Q: What does HSE06 give for a C atom (bonded to 2 C at 1.41 Å with an angle of 141°; 2.6 Å from the defect's centre; 2.8 Å into the 4H-SiC from the interface at the Si face (0001) of 4H-SiC) at a C vacancy with 3 N in place of 3 Si beside it (charge +3; 3.7 Å into the 4H-SiC from the interface at the Si face (0001) of 4H-SiC) in a stack of 4H-SiC with SiO2 films on its polar faces (remark: one small model of the interface; includes a wider rearrangement of the stack; atoms move off their sites)?
A: The q_IAO(C) in the ground state is 0.10 e.

Q: What does HSE06 give for a C atom (bonded to 3 Si at 1.82 to 1.85 Å and 1 Al at 2.33 Å; 0.0 Å from the defect's centre; 0.9 Å into the 4H-SiC from the interface at the C face (000-1) of 4H-SiC) at a C dangling bond (backed by three Si) (charge -1; 0.9 Å into the 4H-SiC from the interface at the C face (000-1) of 4H-SiC) in a stack of Al2O3 on 4H-SiC(0001) (remark: one small model of the interface)?
A: The q_IAO(C) in the ground state is -1.11 e.